SmGaO3 (space group No. 62) was studied in r2SCAN meta-GGA, where its frequency of the highest optical mode at q = 0 neglecting LO–TO splitting equals 686 cm^-1, its absolute Raman efficiency of the dominant line in the 120–400 cm⁻¹ window equals 28.3 10⁻⁹ per cm and steradian, its area of the dominant Raman band in the 120–400 cm⁻¹ window normalised to the whole-spectrum area equals 15 % and its differential Raman cross-section per unit volume summed over all non-LO lines between 120 and 400 cm⁻¹ equals 140.7 10⁻⁹ per cm and steradian.

Rb2AgCrCl6 (space group Fm-3m) was studied in r2SCAN meta-GGA, where its frequency of the highest optical mode at q = 0 neglecting LO–TO splitting equals 306 cm^-1, its strongest IR peak intensity normalized to the sum of all IR intensities equals 79 %, its IR intensity of the strongest mode equals 1290 km/mol per formula unit, its volume-normalized sum of all IR mode intensities equals 6.33 km/mol per Å³ and its ν (strongest IR line) equals 306 cm^-1.

Cs2N2F (space group No. 12) was studied in r2SCAN meta-GGA, where its frequency of the highest optical mode at q = 0 neglecting LO–TO splitting equals 1899 cm^-1, its minimum optical vibrational frequency equals 50 cm^-1 and its root mean square phonon frequency ω_rms equals 508 cm^-1.

YPd2Sn (space group No. 62) was studied in r2SCAN meta-GGA, where its frequency of the highest optical mode at q = 0 neglecting LO–TO splitting equals 230 cm^-1 and its minimum optical vibrational frequency equals -28 cm^-1.